First-principles data

PBEsol+SOC run on Ti3VS6 (space group R-3) finished: calculated E_gap = 0.0 eV [experiment: V0.3333TiS2 (alloy): band gap 0 eV (a metal, no gap)]